We ran RPBE on r2SCAN geometries on vacancy-mediated migration of Pd in NbC in Fm-3m (replacing niobium, with a niobium-site vacancy as its partner) (remark: not checked against measurements; the ideal crystal is unstable in this method) and found that its solute-vacancy binding energy (positive if they attract) is 0.09 eV.